Relaxed structures from a DFT study of V on Si's site at the C core of the 30° Shockley partial in SiC (F-43m)

They can include metastable forms and reference structures, such as a clean host or a free molecule. Learned potentials proposed many of the starting structures, and made any amorphous part.

The defect in the dipole's cell (C288Si287V, net moment 1 μB), relaxed in r2SCAN:
576
Lattice="16.4965 -15.1155 0.7512 15.6266 15.1155 -0.6638 0 0 12.3218" pbc="T T T"
C 9.607 7.237 -0.277
Si 20.34 5.346 -0.167
C 20.321 7.225 -0.172
Si 11.405 7.856 -0.192
Si 22.091 7.858 -0.227
C 11.425 9.75 -0.17
C 16.852 2.196 -0.056
Si 13.27 2.825 -0.096
Si 18.616 2.83 -0.081
C 13.221 4.711 -0.145
C 18.571 4.714 -0.125
Si 15.003 5.337 -0.124
C 14.987 7.224 -0.133
Si 16.767 7.85 -0.129
C 16.773 9.737 -0.103
Si 13.221 10.371 -0.108
Si 18.55 10.363 -0.122
C 18.573 12.249 -0.07
Si 11.672 0.298 0.043
Si 16.937 0.311 0.031
C 13.27 12.262 -0.037
Si 15.069 12.898 -0.018
C 9.991 -0.387 0.088
C 13.502 -2.839 0.17
Si 9.982 -2.26 0.24
Si 20.633 -2.186 0.178
C 22.519 -5.328 0.315
C 24.322 -2.758 0.332
Si 8.252 -4.819 0.371
Si 24.315 -4.678 0.385
C 8.27 -2.998 0.366
C 6.462 -5.394 0.455
Si 4.711 -2.232 0.55
Si 26.15 -2.173 0.652
C 4.737 -0.332 0.653
Si 3.048 0.322 0.742
C 31.685 -0.322 0.844
Si 29.93 0.317 0.896
C 3.234 2.213 0.911
C 26.305 -0.285 0.954
Si 5.052 2.827 0.967
Si 26.524 2.893 1.137
C 5.095 4.719 1.053
C 7.351 -0.509 1.232
C 26.545 4.764 1.17
Si 6.899 5.333 1.179
Si 8.707 7.878 1.237
C 8.734 2.262 1.26
C 24.752 2.347 1.256
C 10.523 4.712 1.322
Si 22.994 5.386 1.287
C 22.983 7.254 1.296
Si 10.554 2.818 1.366
Si 21.271 2.845 1.401
C 15.901 4.71 1.425
C 21.235 4.728 1.365
Si 12.313 5.337 1.377
Si 17.676 5.339 1.415
C 12.304 7.227 1.362
C 17.657 7.223 1.407
Si 19.433 7.85 1.379
Si 14.093 7.852 1.404
C 14.107 9.742 1.431
C 19.432 9.731 1.4
Si 15.894 10.369 1.447
C 23.088 -0.308 1.49
C 14.177 2.193 1.469
C 19.515 2.205 1.464
Si 15.949 2.824 1.471
C 15.936 12.26 1.509
Si 17.723 12.895 1.497
C 12.528 -0.33 1.623
C 17.846 -0.318 1.583
V 9.011 0.33 1.641
Si 14.281 0.306 1.583
Si 19.6 0.32 1.55
Si 24.728 0.528 1.591
C 14.402 -12.903 1.693
Si 16.185 -12.272 1.671
C 16.231 -10.382 1.731
Si 18.017 -9.754 1.741
Si 16.22 -4.72 1.74
C 16.174 -2.835 1.69
Si 12.609 -2.216 1.71
Si 17.943 -2.203 1.684
Si 12.691 -9.739 1.78
C 12.692 -7.86 1.799
C 18.032 -7.863 1.764
Si 14.465 -7.233 1.767
Si 19.819 -7.236 1.798
C 14.447 -5.349 1.755
C 19.811 -5.345 1.78
Si 10.89 -4.742 1.821
Si 21.597 -4.709 1.827
C 10.857 -2.864 1.79
C 21.557 -2.82 1.763
Si 23.334 -2.157 1.784
C 23.413 -7.876 1.914
Si 9.136 -7.251 1.899
C 9.125 -5.384 1.913
Si 7.373 -2.306 1.853
C 25.22 -5.327 1.962
Si 5.579 -4.764 2.011
C 5.596 -2.889 2.042
Si 27.027 -4.725 2.11
Si 5.786 0.281 2.118
C 27.067 -2.832 2.187
Si 28.885 -2.216 2.262
C 2.192 -0.325 2.276
Si 0.443 0.315 2.327
C 29.031 -0.322 2.415
Si 27.298 0.323 2.504
C 5.976 2.161 2.5
C 27.379 2.224 2.646
Si 25.661 5.383 2.733
Si 7.796 2.769 2.764
Si 23.89 2.947 2.825
C 7.803 4.684 2.764
C 23.876 4.799 2.816
Si 9.603 5.325 2.837
C 9.607 7.232 2.805
C 22.163 2.225 2.941
C 13.215 4.703 2.935
Si 20.341 5.348 2.913
C 14.986 7.222 2.947
C 20.323 7.229 2.908
Si 11.403 7.856 2.889
Si 22.094 7.864 2.853
C 11.421 9.752 2.912
Si 22.224 0.333 3.041
C 11.467 2.173 2.956
C 16.854 2.197 3.023
Si 13.258 2.814 2.984
Si 18.617 2.831 2.999
C 18.573 4.715 2.955
Si 15 5.333 2.957
Si 16.768 7.85 2.952
C 16.778 9.74 2.976
Si 13.217 10.372 2.974
Si 18.559 10.366 2.958
C 13.261 12.263 3.046
C 18.602 12.259 3.008
C 15.193 -0.322 3.129
C 20.486 -0.309 3.118
Si 11.593 0.286 3.145
Si 16.945 0.311 3.109
Si 15.059 12.897 3.064
C 17.059 -12.904 3.201
Si 18.854 -12.274 3.211
C 13.512 -2.844 3.25
C 18.854 -2.831 3.249
Si 15.272 -2.208 3.218
Si 13.529 -12.267 3.253
C 13.567 -10.378 3.304
C 18.904 -10.382 3.282
Si 15.346 -9.75 3.281
Si 20.7 -9.76 3.336
C 15.355 -7.862 3.303
Si 17.135 -7.234 3.301
C 11.788 -5.365 3.346
C 17.121 -5.347 3.288
Si 13.553 -4.727 3.297
Si 18.901 -4.718 3.303
Si 9.96 -2.254 3.343
Si 20.629 -2.193 3.264
C 9.843 -0.411 3.312
C 10.032 -7.869 3.412
C 20.72 -7.862 3.353
Si 11.803 -7.24 3.352
Si 22.514 -7.233 3.428
C 22.521 -5.325 3.396
C 24.331 -2.748 3.409
C 6.455 -5.377 3.537
Si 8.219 -4.744 3.459
Si 24.318 -4.675 3.465
C 8.184 -2.829 3.463
Si 4.77 -2.243 3.627
Si 26.18 -2.185 3.73
C 4.949 -0.349 3.716
Si 3.146 0.304 3.807
C 31.656 -0.323 3.93
C 26.421 -0.318 4.046
Si 29.908 0.317 3.987
Si 24.775 0.527 3.956
C 3.258 2.199 3.987
Si 5.067 2.814 4.046
C 5.1 4.712 4.129
Si 26.538 2.9 4.222
C 24.781 2.341 4.342
C 26.551 4.769 4.252
Si 6.9 5.328 4.264
Si 8.706 7.876 4.318
C 8.746 2.115 4.398
C 10.513 4.689 4.405
C 21.233 4.729 4.445
Si 22.992 5.389 4.374
C 12.301 7.22 4.442
C 22.982 7.255 4.377
C 14.179 2.192 4.546
C 19.511 2.205 4.545
Si 10.545 2.79 4.463
Si 15.95 2.824 4.55
Si 21.267 2.846 4.484
C 15.902 4.709 4.505
Si 12.307 5.327 4.459
Si 17.676 5.338 4.495
C 17.656 7.221 4.487
Si 14.091 7.848 4.484
Si 19.431 7.848 4.46
C 14.106 9.739 4.51
C 19.428 9.727 4.484
Si 15.893 10.368 4.526
C 23.197 -0.272 4.596
Si 14.289 0.306 4.649
Si 19.589 0.321 4.64
C 15.937 12.258 4.583
Si 17.724 12.895 4.569
C 12.545 -0.335 4.679
C 17.838 -0.318 4.668
C 14.395 -12.903 4.774
Si 16.179 -12.271 4.753
C 16.228 -10.381 4.812
Si 18.015 -9.75 4.822
C 18.031 -7.86 4.845
Si 14.466 -7.232 4.849
C 14.447 -5.349 4.839
Si 16.22 -4.72 4.822
C 16.172 -2.835 4.773
C 21.573 -2.807 4.843
Si 12.614 -2.221 4.783
Si 17.94 -2.203 4.767
Si 8.94 0.246 4.844
Si 12.694 -9.737 4.862
C 12.693 -7.858 4.883
Si 19.82 -7.233 4.879
C 19.814 -5.34 4.861
Si 10.895 -4.754 4.895
Si 21.603 -4.701 4.908
C 10.868 -2.885 4.859
Si 23.363 -2.139 4.872
C 23.413 -7.879 4.996
Si 9.136 -7.255 4.961
C 9.127 -5.39 4.961
C 25.218 -5.328 5.043
Si 5.573 -4.77 5.103
Si 7.339 -2.301 5.11
Si 27.024 -4.726 5.196
C 5.578 -2.902 5.153
C 27.062 -2.834 5.281
C 2.202 -0.324 5.321
Si 28.878 -2.21 5.351
Si 0.45 0.315 5.383
Si 5.724 0.291 5.369
C 29.007 -0.316 5.518
Si 27.251 0.336 5.604
C 5.954 2.178 5.599
C 7.343 -0.493 5.69
C 27.378 2.229 5.732
C 7.805 4.672 5.84
Si 25.656 5.385 5.813
Si 7.794 2.756 5.859
Si 23.896 2.906 5.894
C 23.88 4.777 5.891
Si 9.602 5.321 5.917
C 9.607 7.229 5.884
Si 22.092 7.858 5.934
C 11.496 2.182 6.039
C 22.16 2.226 6.016
C 13.221 4.709 6.016
C 18.571 4.714 6.036
Si 15.002 5.336 6.037
Si 20.34 5.346 5.994
C 14.986 7.223 6.027
C 20.321 7.225 5.989
Si 16.766 7.849 6.032
Si 11.404 7.853 5.97
C 11.424 9.748 5.991
Si 18.549 10.361 6.039
Si 22.258 0.344 6.103
C 16.852 2.196 6.104
Si 13.27 2.823 6.066
Si 18.616 2.83 6.08
C 16.772 9.736 6.057
Si 13.22 10.37 6.053
C 18.57 12.247 6.091
C 13.269 12.261 6.123
Si 15.068 12.897 6.143
C 15.179 -0.321 6.214
C 20.503 -0.303 6.182
Si 11.671 0.296 6.208
Si 16.938 0.311 6.193
C 17.062 -12.905 6.275
Si 13.528 -12.268 6.337
Si 18.858 -12.275 6.286
C 13.506 -2.84 6.335
C 18.858 -2.829 6.327
Si 15.268 -2.206 6.301
Si 20.632 -2.186 6.339
C 9.98 -0.369 6.302
C 13.568 -10.379 6.386
C 18.905 -10.384 6.357
Si 15.346 -9.75 6.363
Si 20.701 -9.764 6.413
C 15.356 -7.863 6.384
C 20.72 -7.866 6.432
Si 11.8 -7.238 6.436
Si 17.136 -7.234 6.382
C 11.781 -5.361 6.433
C 17.122 -5.346 6.369
Si 13.549 -4.725 6.38
Si 18.903 -4.716 6.383
Si 9.994 -2.261 6.402
C 10.024 -7.857 6.494
Si 22.514 -7.236 6.508
C 22.519 -5.329 6.477
Si 8.254 -4.819 6.532
Si 24.314 -4.679 6.546
C 8.276 -2.998 6.529
C 24.322 -2.759 6.493
C 6.463 -5.393 6.617
Si 4.707 -2.235 6.711
Si 26.15 -2.173 6.813
C 4.737 -0.337 6.819
Si 3.049 0.319 6.904
C 31.684 -0.322 7.004
C 26.304 -0.286 7.115
Si 29.929 0.316 7.057
C 3.236 2.211 7.073
Si 5.056 2.822 7.131
C 5.096 4.716 7.214
Si 26.524 2.893 7.298
C 26.545 4.764 7.331
Si 6.902 5.321 7.343
C 7.369 -0.504 7.427
C 24.752 2.347 7.417
Si 22.994 5.387 7.448
Si 8.707 7.874 7.398
C 8.783 2.145 7.469
Si 10.563 2.808 7.539
C 10.523 4.701 7.484
C 21.235 4.728 7.526
Si 12.312 5.333 7.539
C 12.303 7.225 7.524
C 22.983 7.255 7.457
Si 19.432 7.85 7.54
C 14.179 2.194 7.631
C 19.515 2.205 7.625
Si 15.95 2.825 7.632
Si 21.271 2.846 7.561
C 15.902 4.71 7.586
Si 17.676 5.339 7.576
C 17.657 7.223 7.568
Si 14.092 7.851 7.565
C 14.106 9.741 7.592
C 19.431 9.73 7.561
Si 15.893 10.369 7.608
C 17.847 -0.317 7.744
C 23.088 -0.308 7.651
Si 9.002 0.268 7.743
Si 14.282 0.308 7.745
Si 19.601 0.321 7.711
C 15.935 12.259 7.67
Si 17.721 12.894 7.658
Si 16.184 -12.273 7.832
Si 17.944 -2.202 7.845
C 12.529 -0.327 7.786
Si 24.728 0.529 7.752
C 14.402 -12.904 7.854
C 16.23 -10.382 7.892
Si 18.016 -9.754 7.902
Si 12.691 -9.74 7.942
C 18.031 -7.863 7.925
Si 14.466 -7.234 7.929
C 14.448 -5.35 7.918
C 19.81 -5.344 7.94
Si 16.221 -4.72 7.901
C 16.175 -2.835 7.852
C 21.556 -2.82 7.923
Si 12.612 -2.213 7.874
Si 23.334 -2.157 7.945
C 12.693 -7.862 7.962
Si 19.818 -7.235 7.959
Si 10.89 -4.739 7.984
Si 21.597 -4.708 7.988
C 10.859 -2.857 7.954
Si 7.361 -2.305 8.008
C 23.414 -7.883 8.075
Si 9.136 -7.25 8.06
C 9.126 -5.382 8.075
C 25.22 -5.329 8.123
Si 5.577 -4.764 8.172
C 5.591 -2.893 8.201
Si 27.026 -4.726 8.271
C 27.067 -2.833 8.348
Si 5.797 0.275 8.275
Si 28.885 -2.217 8.423
C 2.19 -0.326 8.437
Si 0.443 0.315 8.487
C 29.031 -0.323 8.576
Si 27.298 0.323 8.665
C 5.986 2.156 8.661
C 27.379 2.224 8.807
Si 7.813 2.748 8.931
C 7.809 4.669 8.918
Si 25.661 5.384 8.894
Si 23.89 2.947 8.986
C 23.876 4.799 8.977
Si 9.604 5.322 8.996
C 9.607 7.23 8.965
Si 22.095 7.867 9.014
C 11.481 2.184 9.123
C 22.163 2.225 9.102
Si 13.264 2.819 9.149
C 13.218 4.707 9.097
C 18.573 4.716 9.116
Si 15.001 5.335 9.118
Si 20.342 5.349 9.074
C 14.987 7.223 9.108
C 20.324 7.23 9.069
Si 11.403 7.855 9.05
Si 16.769 7.851 9.113
C 16.778 9.74 9.137
C 11.421 9.751 9.073
Si 13.217 10.371 9.135
Si 18.559 10.367 9.119
Si 22.224 0.333 9.202
C 16.856 2.198 9.184
Si 18.618 2.832 9.16
C 13.261 12.263 9.207
C 18.602 12.259 9.169
Si 15.059 12.897 9.225
C 15.195 -0.321 9.289
C 20.487 -0.308 9.279
Si 11.586 0.301 9.298
Si 16.947 0.312 9.27
C 17.059 -12.904 9.361
Si 13.529 -12.267 9.414
Si 18.854 -12.274 9.371
C 18.903 -10.382 9.442
Si 15.346 -9.75 9.442
C 17.121 -5.347 9.45
C 13.513 -2.842 9.412
C 18.855 -2.831 9.41
Si 15.273 -2.207 9.38
Si 20.629 -2.192 9.425
C 9.791 -0.34 9.385
C 13.568 -10.378 9.466
Si 20.699 -9.759 9.494
C 15.355 -7.862 9.464
C 20.719 -7.861 9.512
Si 11.804 -7.239 9.514
Si 17.135 -7.234 9.463
C 11.788 -5.362 9.507
Si 13.554 -4.725 9.458
Si 18.902 -4.718 9.464
Si 9.947 -2.219 9.486
C 10.032 -7.868 9.573
Si 22.514 -7.231 9.585
C 22.52 -5.324 9.554
Si 8.22 -4.737 9.618
Si 24.318 -4.674 9.624
C 8.183 -2.82 9.618
C 24.331 -2.747 9.569
C 6.456 -5.374 9.697
Si 4.769 -2.242 9.786
Si 26.18 -2.185 9.891
C 4.945 -0.347 9.873
Si 3.145 0.305 9.966
C 31.656 -0.323 10.091
Si 29.908 0.317 10.148
Si 24.775 0.527 10.117
C 3.258 2.2 10.145
C 26.421 -0.318 10.207
Si 5.068 2.817 10.202
C 5.1 4.716 10.285
Si 26.538 2.901 10.383
C 26.551 4.769 10.413
Si 6.899 5.337 10.412
C 24.781 2.341 10.503
Si 22.992 5.39 10.535
C 22.982 7.256 10.538
Si 8.706 7.879 10.476
C 8.744 2.133 10.568
Si 10.547 2.797 10.626
Si 21.267 2.847 10.645
C 10.515 4.695 10.567
C 21.233 4.729 10.606
Si 12.309 5.33 10.62
C 12.302 7.223 10.603
C 17.657 7.222 10.648
Si 14.092 7.85 10.645
Si 19.432 7.849 10.621
C 19.429 9.729 10.645
C 14.182 2.195 10.709
C 19.511 2.206 10.706
Si 15.952 2.825 10.711
C 15.903 4.71 10.666
Si 17.677 5.339 10.656
C 14.107 9.74 10.671
Si 15.894 10.369 10.687
C 15.937 12.259 10.745
Si 17.725 12.896 10.73
C 12.54 -0.328 10.828
C 17.838 -0.318 10.829
C 23.197 -0.272 10.757
Si 14.288 0.308 10.805
Si 19.589 0.321 10.801
C 14.395 -12.903 10.935
Si 16.179 -12.271 10.913
C 16.173 -2.835 10.934
Si 12.611 -2.215 10.94
Si 17.94 -2.202 10.928
C 16.229 -10.381 10.973
Si 18.015 -9.75 10.982
Si 12.694 -9.736 11.023
C 12.693 -7.858 11.043
C 18.032 -7.86 11.006
Si 14.466 -7.232 11.01
Si 19.82 -7.232 11.039
C 14.447 -5.349 11
C 19.815 -5.339 11.021
Si 10.891 -4.742 11.049
Si 16.22 -4.72 10.983
C 10.859 -2.865 11.005
C 21.574 -2.807 11.003
Si 23.364 -2.139 11.032
Si 8.925 0.267 10.991
C 23.412 -7.873 11.148
Si 9.136 -7.251 11.121
C 9.126 -5.385 11.12
Si 21.604 -4.701 11.068
C 25.219 -5.326 11.203
Si 5.574 -4.768 11.264
C 5.579 -2.899 11.314
Si 7.339 -2.297 11.265
Si 27.025 -4.725 11.357
C 27.062 -2.833 11.442
Si 28.878 -2.21 11.512
C 2.202 -0.323 11.482
Si 0.45 0.315 11.544
Si 5.721 0.299 11.52
C 29.007 -0.316 11.68
C 7.341 -0.486 11.831
Si 27.251 0.336 11.765
C 5.95 2.189 11.756
C 27.378 2.229 11.893
Si 7.782 2.804 12.002
C 7.794 4.706 11.984
Si 25.656 5.386 11.974
Si 23.896 2.906 12.055
C 23.88 4.778 12.052
Si 9.599 5.332 12.074
C 11.496 2.186 12.199
C 22.16 2.226 12.177
C 20.503 -0.303 12.343
Si 22.258 0.344 12.264
C 17.062 -12.904 12.435
Si 18.858 -12.274 12.445
C 15.177 -0.321 12.373
Si 13.528 -12.267 12.498
C 13.568 -10.378 12.547
C 18.906 -10.383 12.517
Si 15.347 -9.75 12.523
C 15.356 -7.862 12.545
Si 17.136 -7.234 12.543
C 17.123 -5.346 12.53
Si 13.548 -4.723 12.538
Si 18.903 -4.717 12.544
C 18.858 -2.829 12.488
Si 15.266 -2.206 12.46
Si 20.701 -9.763 12.571
C 20.721 -7.865 12.592
Si 11.799 -7.235 12.594
C 11.779 -5.356 12.587
C 10.024 -7.856 12.653
Si 22.514 -7.234 12.666
